r2SCAN gives NiCrTe3 (R-3) a density of states at the Fermi level with spin-orbit coupling of 0.35 per eV per atom.

r2SCAN+rVV10 gives BaTeSe (Amm2) a density of states at the Fermi level with spin-orbit coupling of 0.22 per eV per atom.

r2SCAN gives Gd2Ni2Sn (Cmmm) a density of states at the Fermi level with spin-orbit coupling of 0.67 per eV per atom.

r2SCAN gives CeNp2Zr3N6 (C2/m) a density of states at the Fermi level with spin-orbit coupling of 0.54 per eV per atom.

r2SCAN+rVV10 gives tin sesquiselenide (R-3c) a density of states at the Fermi level with spin-orbit coupling of 0.53 per eV per atom.

r2SCAN predicts that Zr2Au3Zn5 (Cmc21) has a density of states at the Fermi level with spin-orbit coupling of 0.42 per eV per atom.

r2SCAN gives Ti6SnSb (Amm2) a density of states at the Fermi level with spin-orbit coupling of 0.55 per eV per atom.

r2SCAN predicts that Sc4GeC2Sb (P-6m2) has a density of states at the Fermi level with spin-orbit coupling of 0.30 per eV per atom.